Computed values

Q: What does HSE06 + SOC give for the SiGe (43.75% Ge)–SiGe (50% Ge) heterointerface (substrate: Si(001))?
A: The CBM of Si0.5Ge0.5 relative to Si0.5625Ge0.4375 is 0.0301 eV, the VBM of Si0.5625Ge0.4375 relative to Si0.5Ge0.5 is -0.0658 eV, the calculated bandgap of Si0.5625Ge0.4375 is 0.816 eV and the calculated bandgap of Si0.5Ge0.5 is 0.781 eV.

Task: estimate the a dielectric-dependent hybrid + SOC result for the BaTiO3–BaSnO3 heterointerface (substrate: Sr0.5Ca0.5ZrO3(001)) (remark: this method failed a lab check: barrier for electrons).
Answer: CBM of BaSnO3 relative to BaTiO3 -0.518 eV

Q: What does HSE06 + SOC give for GaAs0.4375Sb0.5625/In0.5Al0.5As0.0625Sb0.9375 on GaSb(001)?
A: The CBM of In0.5Al0.5As0.0625Sb0.9375 relative to GaAs0.4375Sb0.5625 is 0.751 eV, the VBM of GaAs0.4375Sb0.5625 relative to In0.5Al0.5As0.0625Sb0.9375 is 0.0442 eV, the calculated bandgap of GaAs0.4375Sb0.5625 is 0.234 eV and the calculated bandgap of In0.5Al0.5As0.0625Sb0.9375 is 1.03 eV.

Task: estimate the HSE06 + SOC result for the ZnSe–In0.3125Al0.25Ga0.4375As heterointerface (substrate: Ge(110)) (remark: this method failed a lab check: barrier for electrons).
Answer: CBM of In0.3125Al0.25Ga0.4375As relative to ZnSe -0.000833 eV